Simulation summary

- tetragonal OSn, chromium-for-tin substitution (CrSn): r2SCAN+rVV10 N$_{unpaired}$ (q = 0) 4, Cr site-projected magnetic moment inside the PAW augmentation sphere, defect charge 0 3.19 Bohr magnetons
- AsIn, sodium-for-indium substitution (NaIn): r2SCAN+rVV10 (remark: the spin is unsure) N$_{unpaired}$ (q = -1) 1, Na site-projected magnetic moment inside the PAW augmentation sphere, defect charge -1 0.01 Bohr magnetons
- cristobalite-like GeSe2 (space group I-42d), N on Se's site: r2SCAN+rVV10 N$_{unpaired}$ (q = 0) 1, N$_{unpaired}$ (q = -1) 0.0
- α-N$_{4}$Si$_{3}$, aluminum in an interstitial position ($\mathrm{Al_{i}}$): r2SCAN (remark: the spin is unsure; a lower state may be missing) N$_{unpaired}$ (q = +3) 0.0, N$_{unpaired}$ (q = +2) 1, N$_{unpaired}$ (q = -2) 1, N$_{unpaired}$ (q = -3) 0.0, Al site-projected magnetic moment inside the PAW augmentation sphere, defect charge +2 0.28 Bohr magnetons, Al site-projected magnetic moment inside the PAW augmentation sphere, defect charge -2 0.00 Bohr magnetons
- HfO$_{4}$Si (space group I4$_{1}$/amd), boron-for-silicon substitution (BSi): r2SCAN N$_{unpaired}$ (q = +1) 0.0, N$_{unpaired}$ (q = 0) 1, N$_{unpaired}$ (q = -1) 0.0
- MgO (space group Fm-3m), interstitial Mn: r2SCAN (remark: a lower state may be missing) N$_{unpaired}$ (q = +3) 4, N$_{unpaired}$ (q = +1) 4, N$_{unpaired}$ (q = 0) 3, Mn site-projected magnetic moment inside the PAW augmentation sphere, defect charge +3 3.53 Bohr magnetons, Mn site-projected magnetic moment inside the PAW augmentation sphere, defect charge +1 3.43 Bohr magnetons, Mn site-projected magnetic moment inside the PAW augmentation sphere, defect charge 0 2.77 Bohr magnetons
- rhombohedral Sb$_{2}$Te$_{3}$, vanadium-for-antimony substitution: r2SCAN+rVV10 N$_{unpaired}$ (q = -1) 3, V site-projected magnetic moment inside the PAW augmentation sphere, defect charge -1 2.52 Bohr magnetons
- AlAs, palladium in an interstitial position ($\mathrm{Pd_{i}}$): r2SCAN (remark: the spin is unsure; a lower state may be missing) N$_{unpaired}$ (q = +1) 1, N$_{unpaired}$ (q = 0) 0.0, Pd site-projected magnetic moment inside the PAW augmentation sphere, defect charge +1 0.33 Bohr magnetons
- rutile O$_{2}$Sn (space group P4$_{2}$/mnm), indium-for-tin substitution (InSn): r2SCAN N$_{unpaired}$ (q = 0) 1, N$_{unpaired}$ (q = -1) 0.0
- trigonal LiNbO$_{3}$, indium-for-niobium substitution (InNb): r2SCAN (remark: the spin is unsure) N$_{unpaired}$ (q = +4) 2, N$_{unpaired}$ (q = +3) 1, N$_{unpaired}$ (q = +2) 0.0, N$_{unpaired}$ (q = -1) 1, N$_{unpaired}$ (q = -2) 0.0, In site-projected magnetic moment inside the PAW augmentation sphere, defect charge +4 -0.01 Bohr magnetons
- B-O$_{5}$Ta$_{2}$, carbon-for-tantalum substitution (CTa): r2SCAN N$_{unpaired}$ (q = +3) 0.0, N$_{unpaired}$ (q = +2) 1, N$_{unpaired}$ (q = +1) 0.0, N$_{unpaired}$ (q = -1) 0.0
- rutile TiO2 (space group P42/mnm), vanadium (V, which isn't a vacancy) on Ti's site: r2SCAN N$_{unpaired}$ (q = +1) 0.0, N$_{unpaired}$ (q = 0) 1, N$_{unpaired}$ (q = -1) 2, N$_{unpaired}$ (q = -2) 3, V site-projected magnetic moment inside the PAW augmentation sphere, defect charge 0 0.95 Bohr magnetons, V site-projected magnetic moment inside the PAW augmentation sphere, defect charge -1 1.67 Bohr magnetons
- cubic Sc2O3 (space group Ia-3), interstitial Mg: r2SCAN (remark: the spin is unsure; a lower state may be missing) N$_{unpaired}$ (q = +2) 0.0, N$_{unpaired}$ (q = +1) 1, N$_{unpaired}$ (q = 0) 0.0, Mg site-projected magnetic moment inside the PAW augmentation sphere, defect charge +1 0.00 Bohr magnetons
- HfO$_{2}$ (space group Pca2$_{1}$), copper-for-hafnium substitution (CuHf): r2SCAN (remark: the spin is unsure) N$_{unpaired}$ (q = +4) 1, N$_{unpaired}$ (q = +3) 0.0, N$_{unpaired}$ (q = +1) 2, N$_{unpaired}$ (q = -1) 2, N$_{unpaired}$ (q = -2) 1, N$_{unpaired}$ (q = -3) 0.0
- tungstenite (S$_{2}$W) (space group P6$_{3}$/mmc), hydrogen-for-sulfur substitution (HS): r2SCAN+rVV10 (remark: the spin is unsure) N$_{unpaired}$ (q = +1) 0.0, N$_{unpaired}$ (q = 0) 1, H site-projected magnetic moment inside the PAW augmentation sphere, defect charge 0 -0.01 Bohr magnetons
- O$_{6}$Pb$_{2}$TiZr (space group R3m), phosphorus-for-lead substitution (PPb), lattice site of multiplicity 3 and Wyckoff letter a, bonded to 9 O, bond lengths averaging 2.77 Å: r2SCAN N$_{unpaired}$ (q = +1) 0.0, N$_{unpaired}$ (q = 0) 1, N$_{unpaired}$ (q = -1) 0.0
- AlSb, boron in an interstitial position ($\mathrm{B_{i}}$): r2SCAN+rVV10 (remark: the spin is unsure; a lower state may be missing) N$_{unpaired}$ (q = 0) 1, N$_{unpaired}$ (q = -1) 0.0, B site-projected magnetic moment inside the PAW augmentation sphere, defect charge 0 0.22 Bohr magnetons
- BN (space group F$\bar{4}$3m), tantalum in an interstitial position ($\mathrm{Ta_{i}}$): r2SCAN (remark: the spin is unsure; a lower state may be missing) N$_{unpaired}$ (q = +3) 0.0, N$_{unpaired}$ (q = +2) 1, N$_{unpaired}$ (q = +1) 0.0, N$_{unpaired}$ (q = -1) 0.0, Ta site-projected magnetic moment inside the PAW augmentation sphere, defect charge +2 0.13 Bohr magnetons
- α-Al$_{2}$O$_{3}$, chlorine-for-oxygen substitution (ClO): r2SCAN N$_{unpaired}$ (q = +1) 0.0, N$_{unpaired}$ (q = 0) 1
- rutile GeO$_{2}$, arsenic-for-oxygen substitution (AsO): r2SCAN N$_{unpaired}$ (q = +5) 0.0, N$_{unpaired}$ (q = +3) 0.0, N$_{unpaired}$ (q = +1) 0.0, N$_{unpaired}$ (q = 0) 1, N$_{unpaired}$ (q = -1) 0.0, As site-projected magnetic moment inside the PAW augmentation sphere, defect charge 0 0.43 Bohr magnetons
- HfO$_{4}$Zr (space group P2$_{1}$), silicon-for-zirconium substitution (SiZr), alloy with an ordered atomic arrangement: r2SCAN N$_{unpaired}$ (q = 0) 0.0, N$_{unpaired}$ (q = -1) 1, N$_{unpaired}$ (q = -2) 0.0, Si site-projected magnetic moment inside the PAW augmentation sphere, defect charge -1 0.35 Bohr magnetons
- alpha-quartz SiO2 (space group P3221), Sn on Si's site: r2SCAN N$_{unpaired}$ (q = +1) 1, N$_{unpaired}$ (q = 0) 0.0, N$_{unpaired}$ (q = -1) 1, N$_{unpaired}$ (q = -2) 0.0, Sn site-projected magnetic moment inside the PAW augmentation sphere, defect charge -1 0.31 Bohr magnetons
- wurtzite ZnO (space group P63mc), Cr on Zn's site: r2SCAN N$_{unpaired}$ (q = +2) 2, N$_{unpaired}$ (q = +1) 3, Cr site-projected magnetic moment inside the PAW augmentation sphere, defect charge +2 1.78 Bohr magnetons, Cr site-projected magnetic moment inside the PAW augmentation sphere, defect charge +1 2.56 Bohr magnetons
- 3C-CSi (space group F$\bar{4}$3m), zinc-for-silicon substitution (ZnSi): r2SCAN (remark: the spin is unsure) N$_{unpaired}$ (q = 0) 2, N$_{unpaired}$ (q = -1) 1, N$_{unpaired}$ (q = -2) 0.0, Zn site-projected magnetic moment inside the PAW augmentation sphere, defect charge -1 0.08 Bohr magnetons
- Si, tantalum in an interstitial position ($\mathrm{Ta_{i}}$): r2SCAN (remark: the spin is unsure; a lower state may be missing) N$_{unpaired}$ (q = +2) 3, N$_{unpaired}$ (q = 0) 1, N$_{unpaired}$ (q = -1) 0.0, Ta site-projected magnetic moment inside the PAW augmentation sphere, defect charge +2 0.98 Bohr magnetons, Ta site-projected magnetic moment inside the PAW augmentation sphere, defect charge 0 0.28 Bohr magnetons
- Al$_{7}$N$_{8}$Sc (space group Cm), tungsten-for-aluminum substitution (WAl), chemically ordered alloy, 2a site, 4 N neighbors, mean bond length 1.91 Å: r2SCAN (remark: the spin is unsure) N$_{unpaired}$ (q = +3) 0.0, N$_{unpaired}$ (q = +2) 1, N$_{unpaired}$ (q = +1) 2, N$_{unpaired}$ (q = -1) 2, N$_{unpaired}$ (q = -2) 3, W site-projected magnetic moment inside the PAW augmentation sphere, defect charge +2 0.79 Bohr magnetons
- wurtzite BeO (space group P63mc), Li on Be's site: r2SCAN N$_{unpaired}$ (q = 0) 1, N$_{unpaired}$ (q = -1) 0.0
- 2H-Se$_{2}$W, vanadium-for-tungsten substitution: r2SCAN+rVV10 N$_{unpaired}$ (q = 0) 1, N$_{unpaired}$ (q = -1) 0.0, V site-projected magnetic moment inside the PAW augmentation sphere, defect charge 0 0.45 Bohr magnetons
- hexagonal La$_{2}$O$_{3}$, chromium-for-lanthanum substitution (CrLa): r2SCAN N$_{unpaired}$ (q = -3) 4, Cr site-projected magnetic moment inside the PAW augmentation sphere, defect charge +2 0.91 Bohr magnetons, Cr site-projected magnetic moment inside the PAW augmentation sphere, defect charge +1 1.77 Bohr magnetons, Cr site-projected magnetic moment inside the PAW augmentation sphere, defect charge 0 2.54 Bohr magnetons, Cr site-projected magnetic moment inside the PAW augmentation sphere, defect charge -1 3.21 Bohr magnetons, Cr site-projected magnetic moment inside the PAW augmentation sphere, defect charge -2 3.65 Bohr magnetons
- trigonal FOY, tungsten in an interstitial position ($\mathrm{W_{i}}$): r2SCAN (remark: the spin is unsure; a lower state may be missing) N$_{unpaired}$ (q = 0) 0.0
- Cu2O (space group Pn-3m), Ru on Cu's site: r2SCAN (remark: the spin is unsure) N$_{unpaired}$ (q = +1) 2, N$_{unpaired}$ (q = 0) 3, N$_{unpaired}$ (q = -1) 2, Ru site-projected magnetic moment inside the PAW augmentation sphere, defect charge +1 1.61 Bohr magnetons, Ru site-projected magnetic moment inside the PAW augmentation sphere, defect charge 0 1.95 Bohr magnetons, Ru site-projected magnetic moment inside the PAW augmentation sphere, defect charge -1 1.75 Bohr magnetons
- cubic Y2O3 (space group Ia-3), interstitial C: r2SCAN (remark: the spin is unsure; a lower state may be missing) N$_{unpaired}$ (q = -2) 0.0